Computed values

We ran rev-vdW-DF2 on Al(N(CH3)2)Cl2 fragment on the aluminum/Sc-terminated Al3Sc(111) surface and found that its zero-point energy change on adsorption is 0.02 eV, its work function change on adsorption (one adsorbate per 1.16 nm²) is 0.07 eV and its highest harmonic wavenumber of the adsorbate is 3020 cm-1.
We ran harmonic transition-state theory on rev-vdW-DF2 on the reaction O3* → O2* + O* on Ru(0001) precovered with 1.3 (Cp) per nm² (1.59 nm² cell) (remark: this method missed its lab check on clean surfaces' barriers; an adsorbed state may be short-lived; it may split as it lands; no saddle, as the path falls straight to the products; may be too fast, as any rise to the separated fragments isn't counted; a reactant or product has no intact minimum; further bonds break past the saddle) and found that its log10 of the backward rate constant in s⁻¹ (300 °C, per site at unit coverages) is -14.7.
We ran rev-vdW-DF2 on the reaction Ru(PF3)* → Ru* + PF3* on Ru/Si-terminated CsCl-type RuSi(110) (remark: the saddle has no imaginary mode on a rigid slab; the surface itself rearranges; an earlier saddle may be higher) and found that its Ru-P distance in the transition state (breaking bond) is 3.15 Å, its net Bader charge on the adsorbate in the transition state is -0.91 e and its zero-point correction to the forward barrier is 0.01 eV.
When an O atom (bonded to 1 In, 2 Ga and 1 Zn; 2.86 Å from the defect) at interstitial H (charge -1; as H on metal; nearest metals In at 1.8 Å, Zn at 2.7 Å, Zn at 2.7 Å, Ga at 2.9 Å and Ga at 3.3 Å) in amorphous InGaZnO4 with a low mass density of 5.24 g cm⁻³ is calculated with LAK on r2SCAN geometries (remark: such values missed their lab check; a learned potential made the glass; usually not the lowest form at this charge), the quadrupole coupling C_Q of ¹⁷O is 3.60 MHz.
We ran PBE0-D3(BJ) on r2SCAN+rVV10 geometries on the reaction Si-O + HCl → Si-Cl + H-O of one molecule with one Si-O bond in OSG (SiCOH) with two methyl groups per three Si atoms (modeled as Si27C18O45H54) (scissile bond of 1.63 Å chosen to give a low-energy transition structure, attacked Si center bearing 3 O and 1 C, departing O 2-fold coordinated by Si with a bond angle of 140°) (remark: the same calculation in r2SCAN+rVV10 missed its lab check on reaction energies; the glass is a bond-switching model) and found that its reaction energy (from the free gas and the empty glass, negative if favourable) is -0.23 eV.
We ran r2SCAN + Kubo-Greenwood on PBEsol geometries on random vacancies on the Al sublattice of LiAl (Fd-3m, no. 227) (Al-site fraction 12%, overall site fraction 6.2/100, no phonons, direction-averaged) (remark: not checked against measurements; many defects may have changed form on relaxing) and found that its residual resistivity is 127 μΩ cm and its residual resistivity per defect concentration is 20 μΩ cm per % of sites.
We ran PBE0-D3(BJ)//ωB97X-D3(BJ) on dissociative electron ionisation of an isolated AlCl(PH3) molecule into Al(PH3)⁺, atomic chlorine and 2 outgoing electrons (remark: not checked against measurements) and found that its thermochemical threshold energy at 0 K is 10.37 eV.
When the reactant complex of the gas-phase oxidative addition RhCl(CO) + CH4 → RhH(CH3)Cl(CO) (triplet) is calculated with ωB97X-D3(BJ) (remark: a structure keeps a stray imaginary mode), the entropy at 298 K and 1 bar relative to the separated reactants is -81.9 J/(mol K), the total Hirshfeld charge on the first reactant's atoms is -0.04 e and the net spin population on the first reactant's atoms is 1.95.
When Ge on Ga's site next to O on N's site in wurtzite GaN (P63mc) (charge 0, atom: O with 3 Ga at 1.88 to 1.89 Å, part of the defect) is calculated with r2SCAN, the Bader charge of O (ground state) is -1.32 e.
When the reactant complex of the gas-phase ligand exchange Ir(MeCp)(cod) + AlH3 → IrH(cod) + AlH2(MeCp) (singlet; cod: 1,5-cyclooctadiene) is calculated with r2SCAN-D4//ωB97X-D3(BJ) (remark: not checked against measurements), the enthalpy at 298 K relative to the separated reactants is -66.8 kJ/mol.
When perovskite-structured KNbO3 (pseudomorphic (001) layer, equibiaxial strain -2%, crystal symmetry P4mm, pseudocubic axis convention a ≤ b) is calculated with r2SCAN+rVV10 (remark: not checked against measurements), the lattice constant a is 3.927 Å, the lattice constant b is 3.927 Å, the lattice constant c is 4.122 Å, the volume per formula unit is 63.56 Å³ and the mean bond angle at the anions that join octahedra is 172.1 degrees.
We ran r2SCAN+rVV10//rev-vdW-DF2 on Cl(ads) on Rh(111) predosed with O to 9.9 atoms per nm² (1.01 nm² surface supercell) (remark: the same calculation in rev-vdW-DF2 missed its lab check on clean surfaces; the layer rearranges into a higher form than its reference, and a lower one may exist; the search may have missed a lower arrangement of the layer; the slab's lower magnetic state isn't used) and found that its adsorption energy (negative if bound) is -2.34 eV and its change in adsorption energy from the clean surface (positive if weaker) is 1.47 eV.
We ran rev-vdW-DF2//r2SCAN+rVV10 on the etch step *MgBr + HBr(g) → *MgBr-Br + H (on 1 O) (HBr splitting its H-Br bond; once the site has reacted with 1 HBr) on clean MgO(100) (1.41 nm² supercell) (remark: not checked against measurements; a barrierless path may exist; a lower path may exist) and found that its activation barrier (from the adsorbed state) is 0.31 eV and its transition-state energy (relative to the separated reactants) is -0.36 eV.
When the reaction cyclo[CH2CH2CH2CH2CH2]* → cyclo[CH2CH2CH2CH2CH]* + H* on Si-terminated C49-TiSi2(021) (axes a < c < b) is calculated with rev-vdW-DF2 (remark: not checked against measurements), the reaction energy (each species adsorbed separately) is -0.49 eV.
When Co incorporated on the Al sublattice in zinc-blende AlP (F-43m, no. 216) (defect charge -1, spin moment 3 μB, concentration 1·10²⁰ cm⁻³, neglecting scattering by free electrons and holes) is calculated with r2SCAN + T-matrix and Boltzmann transport (remark: this method missed its lab check on dopants that give free carriers; leaves out scattering by the defect's spin or reorientation), the mean phonon-defect scattering rate from the mass change alone (1 THz) is 0.051 ns⁻¹, the mean phonon-defect scattering rate from the mass change alone (1.5 THz) is 0.31 ns⁻¹, the mean phonon-defect scattering rate from the mass change alone (2 THz) is 1.4 ns⁻¹, the mean phonon-defect scattering rate from the mass change alone (3 THz) is 22 ns⁻¹, the mean phonon-defect scattering rate from the mass change alone (4 THz) is 53 ns⁻¹ and the mean phonon-defect scattering rate from the mass change alone (6 THz) is 29 ns⁻¹.
We ran RPBE//r2SCAN+rVV10 on the etch reaction MnCl2(s) + CH4(g) → MnCl(CH3)(g) + HCl(g) of periodic bulk crystal of MnCl2 (R-3m) (remark: only r2SCAN+rVV10 has a lab check's verdict) and found that its overall reaction energy per atom removed is 2.87 eV.